one-shot HSE06 on r2SCAN+rVV10 orbitals and geometries run on substrate-free Hf0.5Zr0.5O2 film 6 cation layers thick, cut parallel to the (001) plane of the tetragonal P42/nmc crystal, hkl relative to a 3.6 Å × 3.6 Å × 5.2 Å cell, alternating Hf and Zr cation planes, each surface covered with 2 HF per 26 Å² cell (remark: not checked against measurements) finished: parent bulk phase energy with the monoclinic (P21/c) bulk set to zero = 125.5 meV per cation
DD-RSH-CAM run on ordered Ga0.125Al0.875N in Cm, yttrium dopant on a gallium site (Y_Ga), chemically ordered alloy finished: nearest-neighbour Y–N distance, charge state +1 = 2.14 angstrom, Y off-site displacement, q = +1 = 0.16 angstrom, nearest-neighbour Y–N distance, charge state 0 = 2.14 angstrom, Y off-site displacement, q = 0 = 0.06 angstrom
transition-state theory with Eckart tunneling on CCSD(T)//ωB97X-D3(BJ) run on homogeneous gas-phase protolytic reaction between Zn(CH3)2 and N2H4 producing Zn(NH2NH)(CH3) and CH4 (remark: the same calculation in ωB97M-V missed its lab check on rates; its basis overbinds saddles with such heavy atoms, so the barrier is probably too low) finished: log₁₀ of the second-order rate constant (cm³ molecule⁻¹ s⁻¹) in the infinite-pressure limit at 100 °C = -26.3, log₁₀ of the second-order rate constant (cm³ molecule⁻¹ s⁻¹) in the infinite-pressure limit at 200 °C = -23.7, log₁₀ of the second-order rate constant (cm³ molecule⁻¹ s⁻¹) in the infinite-pressure limit at 300 °C = -21.9, log₁₀ of the second-order rate constant (cm³ molecule⁻¹ s⁻¹) in the infinite-pressure limit at 400 °C = -20.5
ωB97M-V/SMD//B3LYP-D4 run on the aqueous cleavage of the Si-O bond of Si(OH)2F-OSiH3 (a cluster model of SiO2) by acid hydrolysis with H3O⁺, 2 further explicit waters, etchant at 1 mol/L, associative path (remark: this method missed its lab check; the change with temperature is unreliable; probably too high, as the hydronium must stay beside the bond) finished: maximum Gibbs energy rise from the reactants or any minimum to a later transition state at 80 °C = 88.2 kJ/mol, decadic logarithm of the Eyring–Polanyi rate per bond in s⁻¹ at 80 °C with etchant at 1 mol dm⁻³ = -0.2, maximum Gibbs energy rise from the reactants or any minimum to a later transition state at 160 °C = 102.3 kJ/mol, decadic logarithm of the Eyring–Polanyi rate per bond in s⁻¹ at 160 °C with etchant at 1 mol dm⁻³ = 0.6
r2SCAN ΔSCF run on non-crystalline In–Ga–Zn oxide with [In]:[Ga]:[Zn] = 4:1:1, In atom (neighbours O at 2.06, 2.10, 2.10, 2.11 and 2.45 Å; nearest metal Ga at 3.01 Å; 2.39 Å from the defect) at an O vacancy (charge +2; the missing O was bonded to 3 In and 1 Ga; nearest metals In at 2.2 Å, In at 2.3 Å, In at 2.4 Å, Ga at 2.4 Å and In at 3.1 Å) (remark: not checked against measurements; a learned potential made the glass; without the cell's charged background, about 0.2 eV higher per unit of positive charge) finished: In 3d core-level binding energy shift relative to the In average in the defect-free film = 0.63 eV
r2SCAN-D4//ωB97X-D3(BJ) run on reactant complex of the gas-phase protolysis Ir(acac)(CO)2 + HN(CH3)2 → Ir(N(CH3)2)(CO)2 + Hacac, singlet; Hacac: acetylacetone (enol), acac: acetylacetonate (remark: not checked against measurements) finished: enthalpy minus the summed enthalpies of the isolated reactants, all at 298 K = -16.6 kJ/mol
B2GP-PLYP-D3(BJ)//ωB97X-D3(BJ) run on the gas-phase dissociative electron attachment e⁻ + Ni(PF3)3 → Ni(PF3)2 + PF3⁻ (remark: not checked against measurements) finished: thermochemical onset at 0 K = 2.14 eV
r2SCAN ΔSCF on r2SCAN+rVV10 geometries run on OH-terminated m-HfO2(-111) (terminal OH: 2.3 nm⁻², bridging OH: 2.3 nm⁻²), surface Hf atom (bonded to 6 O, and to F of the adsorbate; 1.9 Å below the adsorbate-free surface's top heavy atom) beside intact adsorbed CF4, coverage 0.76 × 10¹⁴ cm⁻² (remark: its lab check passed, but had no case like this; less sure for a transition metal in a compound) finished: Hf 4f7/2 binding energy shift relative to the substrate peak = 0.21 eV, initial-state Hf 4f7/2 chemical shift referenced to the substrate signal = 0.13 eV, relaxation contribution to the Hf 4f7/2 chemical shift with respect to the substrate peak = 0.08 eV
HSE06 run on cubic BAs in F-43m, Hf on B's site finished: nearest-neighbour Hf–As distance, charge state +1 = 2.39 angstrom, Hf off-site displacement, q = +1 = 1.06 angstrom, nearest-neighbour Hf–B distance, charge state 0 = 2.26 angstrom, Hf off-site displacement, q = 0 = 1.82 angstrom, nearest-neighbour Hf–B distance, charge state -1 = 2.19 angstrom, Hf off-site displacement, q = -1 = 1.95 angstrom
r2SCAN run on diamond cubic Si in Fd-3m, interstitial F next to interstitial O, charge +1, C1 but nearly Cs symmetry, atom: the defect's O, with 2 Si as neighbours finished: Einstein frequency along the stiffest axis (all other atoms fixed) = 941 1/cm, middle principal Einstein frequency of the atom with the rest of the lattice held fixed = 415 1/cm, Einstein-oscillator wavenumber ν̃_E for one atom vibrating along its axis of smallest force constant in an otherwise rigid lattice = 205 1/cm
ωB97M-V//ωB97X-D3(BJ) run on gas-phase TaF4(NCO) fragmenting into TaF3(NCO) and atomic fluorine (remark: not checked against measurements) finished: energy required to break the bond at T = 0 K = 5.91 eV
LAK ΔSCF on r2SCAN geometries run on non-crystalline InGaZnO4, O atom (of a hydroxyl; neighbours Zn at 1.94 Å (which has 4 O), In at 2.14 Å (6 O), Zn at 2.14 Å (5 O); H at 0.986 Å; 0.99 Å from the defect) at interstitial H (charge +1; as a hydroxyl; nearest metals In at 2.4 Å, Zn at 2.5 Å, Zn at 2.6 Å, In at 2.6 Å and Ga at 2.7 Å) (remark: a learned potential made the glass; without the cell's charged background, about 0.2 eV higher per unit of positive charge) finished: O 1s core-level binding energy shift relative to the O average in the defect-free film = 1.77 eV
r2SCAN+rVV10 run on ferroelectric o-phase (Pca21) Hf0.5Zr0.5O2 (001) layer between two grounded Mo (110) contacts, 8 cation planes thick, ordered alloy, bcc Mo strained to fit the film, abrupt single-domain model, polarization counted from cubic fluorite, with 1/6 O removed for each outermost cation at its top interface, polarized away from the top interface, at the interface that the polarization points away from (remark: not checked against measurements) finished: areal number density of film O to electrode Mo contacts = 15.1 per nm², min. contact length (film O to electrode Mo) = 2.09 angstrom, average O–Mo contact length (O in the film, Mo in the electrode) = 2.18 angstrom, areal number density of film Hf to electrode Mo contacts = 12.6 per nm², min. contact length (film Hf to electrode Mo) = 2.81 angstrom, average Hf–Mo contact length (Hf in the film, Mo in the electrode) = 3.39 angstrom
PBE0-D3(BJ)/SMD//B3LYP-D4 run on aqueous reaction Sn(OH)3-NHSn(OH)3 + F⁻ (Sn–N cleavage, cluster model of an oxidized Sn nitride surface), with 3 extra explicit water molecules and 1 M etchant, route where the new group first attaches to the metal (remark: this method missed its lab check; includes the metal's uptake of water; the metal may hold too few waters; forms with a further bridge, which can be much lower, were left out) finished: reactant-complex free energy at 25 °C, referenced to the free reactants = -75.3 kJ/mol, G(TS1) − G(separated reactants) for Sn–F formation at 25 °C = -51.7 kJ/mol, ΔG(INT) relative to isolated reactants (bond unbroken, new metal-bound group other than H₂O, T = 25 °C) = -106.9 kJ/mol, Gibbs free energy of TS2 (Sn–N bond cleavage) relative to the separated reactants at 25 °C = -40.6 kJ/mol, free energy of the product complex with respect to the isolated reactants at 25 °C = -102.5 kJ/mol
transition-state theory on RPBE with PBEsol's prefactor run on single Rh adatom at an A-type step on Rh(111) with Mn in every other edge site (remark: the same calculation in r2SCAN+rVV10 missed its lab check on barriers; the adatom is metastable, as it's lower once it enters or rearranges the surface; the added element's arrangement is assumed; only a scale, as the barrier is under 3 kT) finished: per-path rate constant for adatom hopping on the terrace at 400 °C = 1.4e+11 s⁻¹
HSE06 run on missing O atom with F added, near the boundary of amorphous SiO2 on amorphous InGaZnO4 (model 2), 1.2 Å into the a-InGaZnO4 from interface 1 (remark: one site in one model; not checked against measurements) finished: detachment energy of fluorine as a free atom, with the charge state staying at +1 = 5.88 eV
r2SCAN+rVV10 run on EtSH adsorbed on Ge(100)-(2×1), with one OH and one H on each dimer, and every OH on the same side of the row, non-dissociative adsorption, θ = 0.78 nm⁻² finished: surface deformation energy = 0.06 eV, ΔE_def of the adsorbate = 0.00 eV, adsorbate-surface interaction energy relative to the deformed fragments = -0.67 eV, nonlocal dispersion contribution to the adsorption energy = -0.23 eV
r2SCAN run on the asymmetric 48.9° grain boundary (1 -4 0)/(-10 -2 7) (Σ51) in CsCl-type ScAl (remark: a lower structure may exist; may depend on the cell's size) finished: largest Voronoi-vertex distance to the nearest nucleus = 2.47 angstrom
PBEsol + Landauer transport run on Ta at the Σ5 (310)[001] symmetric tilt grain boundary in bcc Mo, substituting for Mo, 3.19 solute atoms per nm² (remark: the same calculation in r2SCAN missed its lab check on pure metals' clean boundaries; the solute hardly binds there; the solute's site lies off the boundary plane; may not be converged) finished: additional specific resistance due to the solute = 0.079 fΩ m², areal resistance = 0.716 fΩ m², R̄ = 47.6 %, areal Landauer conductance = 0.6641 ×10¹⁵ S/m²
RPBE on rescaled r2SCAN geometries run on Al3Sc in Pm-3m, freestanding (111) thin film (t = 1.89 nm), 8 layers of atoms, upper face decorated with ordered hydrogen adatoms (3.5 nm⁻²), J ∥ [10-1], T = 300 K (remark: not checked against measurements) finished: width-normalised Sharvin conductance GSh/W = 8.06 G₀/nm, ballistic conductance per unit cross-sectional area = 0.327 ×10¹⁵ S/m², conductance per unit cross section relative to bulk in the ballistic limit = 0.582, (σ/τ)/(σ/τ)_bulk at equal constant τ = 0.342, ballistic conductance relative to the clean film along the same crystal direction = 0.862
r2SCAN run on amorphous In-Ga oxide (In:Ga = 1:2), O vacancy holding one H (charge 0; as H on metal; the missing O was bonded to 2 Ga; nearest metals Ga at 1.6 Å, Ga at 1.9 Å, Ga at 2.6 Å, In at 3.2 Å and Ga at 3.5 Å) (remark: not checked against measurements; a learned potential made the glass; it may ionize in a larger cell; this form is never the stable one in HSE06) finished: standard deviation σ of the entire In, Ga and H hyperfine pattern in ESR = 150.4 mT, square root of the second central moment of the full EPR spectrum due to In, Ga and H hyperfine interactions without the nucleus contributing most = 14.2 mT, normalized participation ratio of the spin density (~180-atom cell) = 0.022
r2SCAN run on WNi4 in I4/m, r2SCAN structure finished: ρ₀λ product along a (constant mean free path approximation) = 14.9 ×10⁻¹⁶ Ω m², (ρ₀λ)_c, constant mean free path = 8.84 ×10⁻¹⁶ Ω m², constant-mean-free-path ρλ (harmonic mean over the three principal axes) = 12.1 ×10⁻¹⁶ Ω m²
rev-vdW-DF2 with HSE06 band edges run on alpha-GeSe in Pnma, interstitial Ru, with the pure elements as reservoirs (remark: a lower state may be missing; not checked against measurements) finished: E_form (EF at midgap) = 1.36 eV, stable charge state q at midgap EF = 0.00 e
r2SCAN run on ScAl7N8 in Cm, interstitial B, an ordered alloy (remark: the spin is unsure; a lower state may be missing) finished: unpaired electron number in the q = +3 state = 0.0, unpaired electron number in the q = +2 state = 1, unpaired electron number in the q = +1 state = 0.0, unpaired electron number in the q = -1 state = 2, unpaired electron number in the q = -2 state = 1, unpaired electron number in the q = -3 state = 0.0